{"compound": "In3Pd5", "space_group": "#55", "method": "r²SCAN", "density [g/cm³]": 10.88, "energy above competing phases [meV/atom]": -1, "cohesive energy [eV/atom]": 4.04, "states at Fermi level [per eV per atom]": 0.41}
{"compound": "AgCuO2", "space_group": "Pmna", "method": "GGA-PBE", "density [g/cm³]": 6.49, "energy above competing phases [meV/atom]": 25, "cohesive energy [eV/atom]": 3.41, "states at Fermi level [per eV per atom]": 0.52}
{"compound": "Re3P", "space_group": "#121", "method": "GGA-PBE", "density [g/cm³]": 17.28, "energy above competing phases [meV/atom]": 180, "cohesive energy [eV/atom]": 6.80, "states at Fermi level [per eV per atom]": 0.79}
{"compound": "MgNaAs", "space_group": "#166", "method": "r2SCAN+rVV10", "density [g/cm³]": 2.94, "cohesive energy [eV/atom]": 2.77}
{"compound": "Ar2K3F3", "space_group": "#139", "method": "r2SCAN+rVV10", "density [g/cm³]": 2.15, "energy above competing phases [meV/atom]": 55, "cohesive energy [eV/atom]": 2.87}
{"compound": "Rb2GaH3", "space_group": "R3m", "method": "r²SCAN", "density [g/cm³]": 2.69, "energy above competing phases [meV/atom]": 39, "cohesive energy [eV/atom]": 2.14}
{"compound": "TlYZrS6", "space_group": "C2/m", "method": "r2SCAN+rVV10", "density [g/cm³]": 4.62, "energy above competing phases [meV/atom]": 8, "cohesive energy [eV/atom]": 4.86}
{"compound": "NdPdCd2", "space_group": "Cmcm", "method": "GGA-PBE", "density [g/cm³]": 8.56, "energy above competing phases [meV/atom]": -37, "states at Fermi level [per eV per atom]": 0.47}
{"compound": "CaGeF6", "space_group": "#148", "system": "spin polarisation off", "method": "r²SCAN", "density [g/cm³]": 3.28, "cohesive energy [eV/atom]": 4.71}
{"compound": "Ba2Sb", "space_group": "I4/mmm", "method": "r2SCAN+rVV10", "density [g/cm³]": 5.15, "energy above competing phases [meV/atom]": 22, "cohesive energy [eV/atom]": 3.52, "states at Fermi level [per eV per atom]": 0.45, "expt.": "density 5.23 g/cm³ (La2Sb type, X-ray diffraction)"}
{"compound": "P4S5", "space_group": "#11", "method": "r2SCAN+rVV10", "density [g/cm³]": 2.28, "energy above competing phases [meV/atom]": 18, "cohesive energy [eV/atom]": 3.47, "expt.": "density 2.26 g/cm³ (β, single crystal, X-ray density, X-ray diffraction)"}
{"compound": "IrBa2O4", "space_group": "#139", "method": "r²SCAN", "density [g/cm³]": 8.19, "energy above competing phases [meV/atom]": 7, "cohesive energy [eV/atom]": 5.35, "states at Fermi level [per eV per atom]": 0.38}
{"compound": "Cr3O4", "space_group": "#141", "method": "r²SCAN", "density [g/cm³]": 5.08, "energy above competing phases [meV/atom]": 97, "cohesive energy [eV/atom]": 5.34}
{"compound": "PtYb", "space_group": "#62", "method": "r²SCAN", "density [g/cm³]": 14.07, "energy above competing phases [meV/atom]": 7, "cohesive energy [eV/atom]": 5.05, "states at Fermi level [per eV per atom]": 2.19}
{"compound": "BaSbAs", "space_group": "#63", "method": "r2SCAN+rVV10", "density [g/cm³]": 5.83, "energy above competing phases [meV/atom]": 15, "cohesive energy [eV/atom]": 3.64, "states at Fermi level [per eV per atom]": 0.34}
{"compound": "NdBO3", "space_group": "#167", "method": "r²SCAN", "density [g/cm³]": 5.07, "energy above competing phases [meV/atom]": 60}